GeSi4O10 (F222) by HSE06 -> a-axis lattice constant 7.194 angstrom, c 12.54 angstrom
Mo2C (R-3m), (11-20) surface, 10.4 Å film by r2SCAN -> DOS within ~0.2 eV of E_F 0.798 states/eV per atom